Computed values

monoclinic LuNiO3
functional: HSE06
theoretical least direct gap: 2.08 eV
density: 9.10 g/cm³

CsK2P [P-3m1, trigonal]
functional: r²SCAN+rVV10
theoretical least direct gap: 0.71 eV

MnCl3 [Fddd, orthorhombic]
functional: r2SCAN
theoretical least direct gap: 1.09 eV

PtBr2 [P21/c]
functional: HSE06
theoretical least direct gap: 2.23 eV

K5TlP2S [Imm2]
functional: HSE06
theoretical least direct gap: 2.21 eV

LiCrVF6 [P-31c]
functional: PBE
theoretical least direct gap: 0.21 eV

K2Na3Cd5O5F5 [P4mm, tetragonal]
functional: HSE06
theoretical least direct gap: 2.61 eV

cubic K3ScF6 [Fm-3m]
functional: HSE06
theoretical least direct gap: 8.49 eV